Task: estimate the rev-vdW-DF2 result for S in place of one Co atom 4.3 Å below the Co/Si-terminated CoSi(100) surface (S relaxes off the site).
Answer: height of S above the clean surface's top atoms -3.35 Å, displacement of S from the lattice site 1.03 Å, distance from S to the nearest Co 2.19 Å, distance from S to the nearest Si 2.30 Å, Bader charge of S -0.97 e and largest displacement of a host atom 1.20 Å

Q: What does HSE06-D3(BJ)//r2SCAN+rVV10 give for the reaction H(g) + CH3* → CH2* + H2(g) (abstraction by a radical) at a surface C atom on otherwise hydrogen-terminated diamond(111) (neighbouring C atom carrying H, lateral cell area 0.88 nm²) (remark: not checked against measurements)?
A: The adsorption energy before reaction (negative if bound) is -0.03 eV, the reaction energy (from the separated reactants to the separated products) is -0.13 eV, the reaction energy (from the separated reactants to the adsorbed products, before desorption) is -0.19 eV and the desorption energy of the gaseous product is 0.06 eV.

Task: estimate the HISS result for Ru_Zr in monoclinic ZrO₂ (total spin moment of 2 μB in the +2 charge state and 3 μB in the +1 charge state) (remark: the spin is unsure; a lower electronic state was found; such values missed their lab check).
Answer: vertical emission energy if radiative (electron capture at charge +2) 3.82 eV

Task: estimate the r2SCAN+rVV10 result for the reaction B-N + NH3 → B-NH2 + H-N of one molecule with one B-N bond in amorphous sp²-bonded BN (at one 1.48 Å bond picked for a low transition state, with the attacked B bonded to 3 N, and the leaving N to 3 B at angles of 102° and 143° to the bond, with the molecule beside it, before it reacts) (remark: the glass is a bond-switching model).
Answer: distance from the attacked B to the leaving N 1.59 Å, distance from the attacked B to the molecule's N 1.62 Å, distance from the molecule's N to the transferred H 1.02 Å and distance from the leaving N to the transferred H 2.75 Å